First-principles data

r2SCAN+rVV10 run on PmSmN2 (space group R-3m) finished: enthalpy of formation = -1.8 eV per atom
r2SCAN+rVV10 run on Bi2Ge5As2Te11 (space group R3m) finished: total magnetic moment per atom = 0.0 μB/atom
r²SCAN run on CaGdAlO4 (space group I4mm) finished: theoretical direct gap Eg^dir = 3.83 eV [lab value: CaGdAlO4 (I4/mmm): band gap 4.5 eV (single crystal)]
r2SCAN+rVV10 run on KZn4As3 (space group P4/mmm) finished: enthalpy of formation = -0.4 eV per atom
r²SCAN run on Mn2Fe5Cu (space group P4/mmm) finished: enthalpy of formation = 0.0 eV per atom
rev-vdW-DF2 run on GeBr4 (space group I-43m) finished: theoretical direct gap Eg^dir = 2.51 eV
r²SCAN run on TlFe2Se2 (space group I4/mmm) finished: mass density = 7.26 g/cm3, energy above the lowest-energy combination of other phases = 77 meV/atom, cohesive energy = 3.61 eV per atom, DOS at the Fermi level = 0.58 per eV per atom
AFQMC on cohesion (against r2SCAN) run on cristobalite-type BPO4 (space group I-4) finished: auxiliary-field quantum Monte Carlo correction to the cohesive energy = -0.05 eV per atom